Within r2SCAN+rVV10, Si₃Ge (112) [diamond structure (110)]/beryllium telluride (110) (remark: not checked against measurements) is found to have a valence band offset (Si₃Ge relative to BeTe) of 0.46 eV and a conduction band offset (Si₃Ge relative to BeTe) of -1.11 eV.

a LiZn (100) contact to Ag₂BaGeS₄ (001) was studied in r2SCAN+rVV10 with HSE06 band edges (remark: this method failed a lab check: a barrier's change between two metals on one substrate), where its n-type barrier height equals 0.27 eV and its p-type barrier height equals 1.35 eV.